DFT results

RPBE ΔSCF on r2SCAN+rVV10 geometries gives a surface Co atom (bonded to 9 Co, and to Mo of the adsorbate; 0.1 Å below the adsorbate-free surface's top heavy atom) beside intact adsorbed MoO2Cl2 on bare (0001)-oriented cobalt surface (coverage = 1.19/nm2) (remark: its lab check passed, but had no case like this; partly dissociated, with a bond stretched by over 18%; its calibration, in a metal, may not carry over; at best metastable, as a reacted form is lower; about the mean of a spin-split line) a Co 2p3/2 binding energy (referenced to the Fermi level, calibrated to one measured line) of 778.28 eV.
r2SCAN ΔSCF on r2SCAN+rVV10 geometries predicts that a surface Co atom (bonded to 7 Si, and to Si of the adsorbate; 0.5 Å below the adsorbate-free surface's top heavy atom) beside reacted SiH3(NEt2) (split into C4H12NSi (on Co and Si) and H (on Co and Si)) on bare CoSi<sub>2</sub>(111) slab whose topmost trilayer is Si–Co–Si (coverage = 0.91/nm2) (remark: its lab check passed, but had no case like this; its calibration, in a metal, may not carry over; other products may be lower) has a Co 2p3/2 binding energy (referenced to the Fermi level, calibrated to one measured line) of 778.76 eV.